Calculated properties

Sc$_2$WBiO$_8$ [Cmmm, orthorhombic]
functional: MACE-MPA-0 (machine-learned potential)
remark: without LO-TO splitting
top zone-centre optical mode: 759 cm-1

Sr2Zn2GeSn [P-6m2], (11-20) surface, 6.7 Å film
functional: DFT-PBEsol
density of electronic states g(E) within roughly 0.2 eV on either side of the Fermi level: 0.609 states/eV per atom

Pd$_6$Au$_5$In [Immm, orthorhombic]
functional: DFT-r2SCAN
mean atomic volume: 16.4 Å^3/atom

MgZr3Ti2 [P4/mmm], (110) surface, 8.5 Å film
functional: rMS-RPBEl
density of electronic states g(E) within roughly 0.2 eV on either side of the Fermi level: 1.439 states/eV per atom

MgCu4In [F-43m], Zn substituting for In, 1 in 4
functional: r2SCAN+rVV10
density of electronic states g(E) within roughly 0.4 eV on either side of the Fermi level: 0.385 states/eV per atom

VMoC(11-20) surface [P3m1, trigonal], 7.4 Å thick layer
functional: BEEF-vdW
remark: doubtful: it includes the strain energy of another functional's geometry
specific surface energy: 3.36 J/m^2

Pb$_2$Sn$_4$Se$_5$Te [P3m1, trigonal], In$_\text{Sn}$ (site 2 of 4), 1-in-12 replacement
functional: DFT-PBEsol
remark: doubtful: the moment doesn't fit the electron count, so bands are partly filled on this k-mesh
M$_{tot}$ per cell: 0.536 Bohr magnetons
maximum local spin moment: 0.102 Bohr magnetons

CsK2Cu3Sb2 [R-3m], neutral K interstitial, 32-atom cell, from the pure elements
functional: PBEsol+D3
remark: doubtful: it includes the strain energy of another functional's geometry
energy of formation: -0.07 eV

double perovskite Sr$_2$YTaO$_6$, Hf$_\text{Ta}$, 1-in-4 replacement
functional: MS-B86bl
M$_{tot}$ per cell: 1 Bohr magnetons
maximum local spin moment: 0.125 Bohr magnetons

SnSiO$_3$ [Cmcm, orthorhombic]
functional: r2SCAN+D3(BJ)
mean atomic volume: 11.5 Å^3/atom

Ti$_4$GaC$_2$S [P-6m2, hexagonal], neutral S$_\text{C}$, periodic cell with 32 atoms
functional: MGGAC
density of electronic states g(E) within roughly 0.4 eV on either side of the Fermi level: 0.342 states/eV per atom

Zr$_6$IrSb$_2$ [P-62m, hexagonal]
functional: DFT-PBEsol
heat of formation: -0.74 eV/atom

MgLa$_2$Sn$_8$ [Cmmm, orthorhombic], Ga$_\text{Sn}$ (site 2 of 3), 1-in-24 replacement
functional: DFT-HSE06
substitution energy E$_{sub}$: 0.06 eV

Ag$_2$ZnSiO$_4$ [Pc, monoclinic], S$_\text{O}$ (site 1 of 4), 1-in-16 replacement
functional: B1WC
calculated widest band gap in the vicinity of the Fermi level: 1.499 eV
calculated HOMO-LUMO gap: 1.499 eV

YSI [Pmmn, orthorhombic], sheet, 1 monolayer
functional: rVV10
ionization energy: 6.66 eV

Cs$_5$HBr$_4$ [Fmmm, orthorhombic], Cl$_\text{Br}$ (site 2 of 2), 1-in-12 replacement
functional: DFT-r2SCAN
remark: doubtful: the cells may differ in a second way, such as a distortion that only some of them made, so their differences needn't come from the stated change
mean dopant–neighbour distance over the 6 closest atoms: 3.566 Å

Zr5Ti4Ir4 [I4/m], (110) surface, 14.9 Å film
functional: DFT (LDA)
work function Φ: 3.10 eV

Ti$_5$InBi$_2$(101) surface [I4/mcm, tetragonal], 12.0 Å thick layer
functional: DFT-r2SCAN
mean NN distance: 2.805 Å
z$_{max}$ − z$_{min}$ of the slab's atomic positions: 10.60 Å
separation of the closest pair of atoms: 2.691 Å

Hf3ZrC4 [P4/mmm]
functional: r2SCAN+rVV10+SOC
remark: doubtful: it includes the strain energy of another functional's geometry
heat of formation: -1.14 eV/atom

BaMgBi2 [P4/nmm]
functional: MACE-MPA-0 (machine-learned potential)
lowest optical phonon frequency at Γ (imaginary shown as negative): -38.82 cm-1

Fe$_3$Ni$_2$(100) surface [Pmna, orthorhombic], 4.0 Å thick layer
functional: PBEsol+DMFT
highest long-lived on-site d-electron moment in the paramagnetic (PM) phase: 2.449 Bohr magnetons
maximum equal-time d-shell moment: 2.710 Bohr magnetons

CsAgZrF$_6$ [P312, trigonal], neutral H$_\text{i}$, periodic cell with 27 atoms
functional: DFT-HSE06
calculated widest band gap in the vicinity of the Fermi level: 3.472 eV
calculated HOMO-LUMO gap: 1.833 eV
M$_{tot}$ per cell: 1 Bohr magnetons
maximum local spin moment: 0.211 Bohr magnetons

CsKO$_8$Cl$_2$ [R-3m, rhombohedral]
functional: SevenNet-l3i5 (machine-learned potential)
mean atomic volume: 18.6 Å^3/atom

RbKAg$_2$Cl$_6$ [P-1, triclinic]
functional: DFT-r2SCAN
heat of formation: -1.22 eV/atom

Y2RuF2 [I4/mmm]
functional: PET-MAD-S 1.6 (machine-learned potential)
lowest optical phonon frequency at Γ (imaginary shown as negative): 101.7 cm-1

NaAsS$_2$(001) surface [C2/c, monoclinic], 8.2 Å thick layer
functional: DFT-r2SCAN
specific surface energy: 0.16 J/m^2

Hf$_3$Zr$_3$CoIn$_2$ [P-62m, hexagonal]
functional: WC
density of electronic states g(E) within roughly 0.4 eV on either side of the Fermi level: 1.060 states/eV per atom

CoPtSi(110) surface [F-43m, cubic], 3.9 Å thick layer
functional: DFT-PBEsol
mean NN distance: 2.356 Å
z$_{max}$ − z$_{min}$ of the slab's atomic positions: 2.061 Å
separation of the closest pair of atoms: 2.348 Å

brannerite UTi$_2$O$_6$(110) surface, 13.7 Å thick layer
functional: optPBE-vdW
remark: doubtful
work function Φ: 4.18 eV

NbCoSi [F-43m]
functional: revTPSS
conduction-band effective mass: 0.22 m_0

Y$_3$PtZn$_3$Si$_2$(10-10) surface [P-62m, hexagonal], 5.9 Å thick layer
functional: DFT-HSE06
remark: doubtful: it includes the strain energy of another functional's geometry
specific surface energy: 1.50 J/m^2

Ti$_5$Co$_7$ [P-3m1, trigonal]
functional: DFT-r2SCAN
remark: doubtful
elastic constant C$_{13}$: 102.1 GPa
elastic constant C$_{33}$: 249.8 GPa
elastic constant C$_{44}$: 31.37 GPa
maximum local spin moment: 1.716 Bohr magnetons
Hill-averaged Poisson ratio: 0.367
longitudinal acoustic velocity (polycrystalline average): 5.545 km s⁻¹